Calculated properties

Compound & Case & Theory & Remark & Dopant segregation energy relative to the middle of the slab (negative = favorable) [eV per Gd] \\
\hline
a free-standing (111) film of 6 cation layers cut from monoclinic (P21/c) HfO2 & bare, doped with 2 Gd for Hf and 1 O vacancy per 49 Å² cell, dopants in the second cation layer & one-shot HSE06 on r2SCAN+rVV10 orbitals and geometries & the same calculation in r2SCAN+rVV10 missed its lab check & -0.619 \\